First-principles data

1. otherwise H-covered Si(001)-(2×1) with SB steps (nonrebonded), reaction SiH3CH3(g) → SiH2CH3* + H* (dissociative adsorption) at two neighbouring atoms of a step's edge (bare Si and bare Si), surface supercell of 4.73 nm²: transition-state theory on rev-vdW-DF2//r2SCAN+rVV10 (remark: r2SCAN+rVV10 missed its lab check on barriers; a spin crossing wasn't calculated) base-10 logarithm of the rate constant (s⁻¹) at 800 °C, with the adsorbed state as the initial state 11.7, base-10 logarithm of the rate constant (s⁻¹) at 1000 °C, with the adsorbed state as the initial state 11.8
2. hydroxylated α-cristobalite SiO2(101) with 4.9 single silanols per nm², reaction O-H* + Si2H6 → O-SiH3* + SiH4 (first ligand exchange), surface supercell of 1.63 nm²: transition-state theory on HSE06-D3(BJ)//r2SCAN+rVV10 (remark: r2SCAN+rVV10 missed its lab check on barriers; a lower path may exist) base-10 logarithm of the rate constant (s⁻¹) at 300 °C, with the adsorbed state as the initial state -3.3, base-10 logarithm of the rate constant (s⁻¹) at 400 °C, with the adsorbed state as the initial state -1.2
3. H-covered Ge(001)-2×1, reaction H* + H* → H2(g) (recombinative desorption) at the two atoms of one dimer (Ge-H and Si-H), surface supercell of 2.56 nm²: transition-state theory on r2SCAN+rVV10 (remark: this method missed its lab check on barriers; a higher saddle may lie on the way; other bonds change too; the surface rearranged as it relaxed) log10 of the rate constant in s⁻¹ at 300 °C -5.3, log10 of the rate constant in s⁻¹ at 400 °C -2.5, log10 of the rate constant in s⁻¹ at 500 °C -0.4
4. amorphous InGaZnO4 surface with an OH density of 6.9 nm⁻², reaction O-W(NtBu)2(NMe2)* + H2O → O-W(NtBu)2(OH)* + HNMe2 (co-reactant's ligand exchange; following O-H* + W(NtBu)2(NMe2)2 → O-W(NtBu)2(NMe2)* + HNMe2; the grafted W is bonded to one O and one OH of the surface), surface supercell of 1.16 nm²: transition-state theory on r2SCAN+rVV10 (remark: this method missed its lab check on barriers; a higher saddle may lie on the way; one patch of a glass that a learned potential made) base-10 logarithm of the rate constant (s⁻¹) at 400 °C, with the adsorbed state as the initial state 4.4